DFT results

B1 CaS, Na-for-Ca substitution, Δμ at the growth limit of lowest defect ΔH$_{f}$ / r2SCAN with HSE06 band edges (remark: further charges may be stable) / formation energy with the Fermi level at midgap: -0.24 eV
KScO2 (R-3m), C on O's site, in the growth that favours it most / r2SCAN with HSE06 band edges (remark: further charges may be stable) / formation energy at the VBM for charge state -2: 11.59 eV
Eu$_{2}$Co$_{12}$P$_{7}$ (P$\bar{6}$), (0001) face, EuCo$_{6}$P$_{3}$-terminated, with EuCo$_{6}$P$_{4}$ beneath / DFT-r2SCAN / workfunction: 3.92 eV
monoclinic ZrO2 (P21/c), Ge on Zr's site next to Y on Zr's site / DFT-r2SCAN / (0/1−) thermodynamic transition level above the valence band edge: 0.32 eV / (1−/3−) thermodynamic transition level above the valence band edge: 3.29 eV
TlDyTe$_{2}$ (R$\bar{3}$m), (01$\bar{1}$2) face, Te-terminated, with TlDy beneath, from the bulk band edges / DFT-HSE06 (remark: 4f levels left out) / EA: 3.95 eV
BaIn$_{2}$O$_{4}$ (P2$_{1}$/m), F-for-O substitution, Wyckoff 2e, fractional coordinates (0.04, 0.25, 0.69), defect formation energy minimized over allowed chemical potentials / r2SCAN with HSE06 band edges / formation energy with the Fermi level at midgap: -0.16 eV
TlHgAsS$_{3}$ (Cmce), (001) face, Tl-terminated, with AsS$_{2}$ beneath / r2SCAN+rVV10 / surface energy γ: 0.23 J/m²
K2Be(SeO4)2·2H2O (P21/c), (011) surface, ending in OH over O, from the bulk band edges / DFT-r2SCAN / E$_{vac}$ − E$_{VBM}$: 7.32 eV
2H-WS2 (P63/mmc), Se on S's site, in the growth that favours it most / r2SCAN+rVV10 with HSE06 band edges / formation energy with the Fermi level at midgap: 0.02 eV
K$_{2}$AgSbS$_{4}$ (Pnn2), antisite K on the Ag sublattice, under growth conditions most conducive to the defect, on the 2a site at (0, 0, 0.51) / r2SCAN+rVV10 with HSE06 band edges (remark: further charges may be stable) / formation energy with the Fermi level at midgap: 0.59 eV
Sc$_{6}$As$_{5}$Te (C2/m), (010) face, Sc$_{2}$AsTe-terminated, with 2 As beneath / DFT-r2SCAN / workfunction: 3.68 eV
C16H15CdClN2O2S (P-1), (010) surface, ending in H over H (out of CH), C (out of CH), H, 3 H, H and 3 C, from the bulk band edges / r2SCAN+rVV10 / EA: 3.02 eV
YbAgSi (P$\bar{6}$2m), (10$\bar{1}$0) face, terminated by half a layer of YbAgSi, with Ag beneath / DFT-r2SCAN / surface energy γ: 1.41 J/m²
Y2C (P-3m1) / r2SCAN+rVV10 / computed band gap: 0.00 eV [experiment: Y2C (R-3m): band gap = 0 eV (metallic, no gap)]
rutile GeO$_{2}$, defect pair of a Ga-for-Ge substitution and the O vacancy / DFT-HSE06 / complex binding energy (p-type limit, E$_{F}$ = E$_{v}$, energy cost of separating the pair): 0.84 eV / complex binding energy (E$_{F}$ = E$_{v}$ + E$_{g}$/2, energy cost of separating the pair): 1.08 eV / complex binding energy (n-type limit, E$_{F}$ = E$_{c}$, energy cost of separating the pair): 0.35 eV / complex binding energy (neutral defects, energy cost of separating the pair): 2.92 eV
h-BN (P6$_{3}$/mmc), defect pair of antisite B on the N sublattice and a Mg-for-B substitution / PBE0 / complex binding energy ($\mathrm{B_{N}}^{0}$ + $\mathrm{Mg_{B}}^{1+}$ → ($\mathrm{B_{N}}$-$\mathrm{Mg_{B}}$)$^{1+}$, energy cost of separating the pair): 5.01 eV / complex binding energy ($\mathrm{B_{N}}^{0}$ + $\mathrm{Mg_{B}}^{0}$ → ($\mathrm{B_{N}}$-$\mathrm{Mg_{B}}$)$^{0}$, energy cost of separating the pair): 3.34 eV / complex binding energy ($\mathrm{B_{N}}^{0}$ + $\mathrm{Mg_{B}}^{1-}$ → ($\mathrm{B_{N}}$-$\mathrm{Mg_{B}}$)$^{1-}$, energy cost of separating the pair): 2.27 eV
AgNiF$_{5}$ (C2/c), (100) face, F-terminated, with F and AgNiF beneath / r2SCAN+U / direction-averaged surface stress (tensile positive): 0.5 N/m
Ca$_{3}$Al$_{2}$As$_{4}$ (C2/c), Al self-interstitial / r2SCAN with HSE06 band edges / photoluminescence linewidth at room temperature for recombination of a valence-band hole with the defect in charge state +1: 0.31 eV
Ba$_{3}$In$_{2}$O$_{6}$ (I4/mmm), neutral In vacancy, in the indium-rich limit / DFT-r2SCAN / formation energy E$_{f}$: 6.78 eV
CaMg$_{3}$(CO$_{3}$)$_{4}$ (R32), Li-for-Mg substitution / r2SCAN with HSE06 band edges / ZPL energy for electron capture by the 0 charge state: 5.03 eV / Franck-Condon shift d$_{FC}$ for capture of an electron by a center of charge 0: 1.36 eV / average phonon energy for electron capture in charge state 0: 99 meV / Huang–Rhys factor S (lower bound, electron capture, q = 0): 13.7 / classical activation energy for non-radiative electron capture by a centre of charge 0: 2.49 eV / free-to-bound emission peak (radiative electron capture, initial q = 0): 3.67 eV
MgNi$_{2}$O$_{4}$ (I4$_{1}$/a), (110) face, O-terminated, with Ni$_{2}$O$_{2}$ beneath, from the bulk band edges / DFT-r2SCAN / EA: 5.92 eV
MgBeSi2P4 (I-4), Al on Si's site, site 2d at 0 0.5 0.75, in the growth that favours it most / r2SCAN with HSE06 band edges / formation energy with the Fermi level at midgap: 0.55 eV
stannite Cu$_{2}$MnSnSe$_{4}$ (I$\bar{4}$2m), (110) face, terminated by 0.5 Se (out of Cu$_{2}$Se$_{2}$), with MnSnSe$_{2}$ beneath, from the bulk band edges / DFT-HSE06 / EA: 4.84 eV
Li$_{4}$SeO$_{5}$ (C2/c), F-for-O substitution, 8f site at (0.18, 0.33, 0.66) / r2SCAN with HSE06 band edges / number of unpaired electrons (q = +1): 0.00 / number of unpaired electrons (q = 0): 1 / number of unpaired electrons (q = -1): 0.00
AlB2-type TiB$_{2}$, (10$\bar{1}$0) face, terminated by half a layer of Ti, with B beneath / DFT-r2SCAN / direction-averaged surface stress (tensile positive): 1.4 N/m
ZrTeS (P-3m1), random alloy / r2SCAN+rVV10 / E$_{mix}$: 20.8 meV atom⁻¹ / regular-solution interaction parameter: 0.125 eV per shared site / crystal density: 4.98 g/cm3 / unit-cell volume increase over the Vegard value: 4.6 %
C$_{10}$H$_{10}$Cl$_{4}$MnN$_{2}$ (C2/c), (20$\bar{1}$) face, H-terminated, with CH beneath, from the bulk band edges / DFT-HSE06 / E$_{vac}$ − E$_{VBM}$: 6.01 eV
BaZnO$_{2}$ (P3$_{1}$21), vacancy-mediated Zn self-diffusion, ion charge: 2, path: the easiest / r2SCAN on a learned potential's paths / E$_{m}$: 2.19 eV
Cu$_{2}$Si$_{0.25}$Ge$_{0.75}$Se$_{3}$ (Cc), chemically disordered alloy / DFT-r2SCAN / E$_{mix}$: 0.3 meV atom⁻¹ / regular-solution interaction parameter: 0.008 eV per shared site / crystal density: 5.52 g/cm3 / unit-cell volume increase over the Vegard value: 0.0 %
SrAgAsO$_{4}$ (Cmcm), F-for-O substitution, 8f site at (0, 0.25, 0.56) / DFT-HSE06 / (1+/1−) thermodynamic transition level above the valence band edge: 2.01 eV / (1+/1−) thermodynamic transition level below the conduction band edge: 1.12 eV
CaIr2P2 (P3221), (10-10) surface, ending in P over Ca / DFT-r2SCAN / workfunction: 3.80 eV
4H-SiC, Fe-for-C substitution, Wyckoff position 2a (0, 0, 0.19) / DD-RSH-CAM / (3+/2+) thermodynamic transition level above the valence band edge: 0.98 eV / (3+/2+) thermodynamic transition level below the conduction band edge: 2.38 eV / (2+/1+) thermodynamic transition level above the valence band edge: 1.60 eV / (2+/1+) thermodynamic transition level below the conduction band edge: 1.76 eV / (1−/2−) thermodynamic transition level above the valence band edge: 3.21 eV / (1−/2−) thermodynamic transition level below the conduction band edge: 0.14 eV